formula & space group & case & method & result \\
\hline
TaNbMo2Se8 & - & sheet, +0.75% uniaxial strain in its plane, at right angles to a shortest lattice vector & DFT-LDA & DOS within ~0.2 eV of E$_{F}$ 0.616 states/eV per atom \\
MnFe$_{2}$ & P$\bar{3}$m1, #164 & biaxial ε$_{∥}$ = -3%, (0001) plane & DFT (PBEsol) & DOS within ~0.2 eV of E$_{F}$ 1.505 states/eV per atom; ⟨v$_{F}$⟩ 3.164 10⁵ m/s \\
WPt & P4/mmm, #123 & [110] axis strained uniaxially by -4.5% & DFT (PBE) & DOS within ~0.2 eV of E$_{F}$ 0.706 states/eV per atom; ⟨v$_{F}$⟩ 4.648 10⁵ m/s; strain energy per atom 19.57 meV per atom; applied uniaxial stress (σ > 0 for tension) -8.264 GPa \\
ordered Ni₂In₀.₅Ga₀.₅Sn & Pmmm & fixed Ni₄InGaAl₂ cell & DFT (PBEsol) & DOS within ~0.2 eV of E$_{F}$ 0.247 states/eV per atom \\
Ti3Ru2Al3 & Pmm2 & +1.6% uniaxial strain along [100], other dimensions held & DFT (PBEsol) & DOS within ~0.2 eV of E$_{F}$ 0.857 states/eV per atom; spin polarisation near the Fermi level -3.78 %; largest atomic spin magnetic moment 0.208 Bohr magnetons \\
TaMoSe$_{2}$S$_{2}$ & - & freestanding sheet & DFT (PBEsol) & DOS within ~0.2 eV of E$_{F}$ 0.550 states/eV per atom \\
indium metal & Pm$\bar{3}$m, #221 & - & r2SCAN meta-GGA & DOS within ~0.2 eV of E$_{F}$ 0.522 states/eV per atom; ⟨v$_{F}$⟩ 13.76 10⁵ m/s; C$_{11}$ 86.02 GPa; C$_{12}$ 15.78 GPa; C$_{44}$ -5.37 GPa \\
ZrNi$_{3}$GeSi$_{3}$ & Pm, #6 & in the unit cell of TiNi$_{3}$GeSi$_{3}$ & r2SCAN meta-GGA & DOS within ~0.2 eV of E$_{F}$ 0.516 states/eV per atom \\